Calculated properties

- TaMo in Cmmm, (100) surface plane, 6.4-Å-thick slab: r²SCAN (remark: doubtful: it includes the strain energy of another functional's geometry) specific surface energy 3.55 J m-2
- In2PSb in P3m1, (11-20) surface plane, 6.7-Å-thick slab: PET-OMAD-S+D3(BJ) (machine-learned potential) specific surface energy 0.68 J m-2